At the PBEsol level, Pd4Ni5 in I4/mmm (remark: without LO-TO splitting) shows a highest optical phonon frequency at Γ of 261 cm-1.
According to PET-OMAD-S (machine-learned potential), SrRu2GeAs in I4mm (remark: without LO-TO splitting) has a highest optical phonon frequency at Γ of 281 cm-1.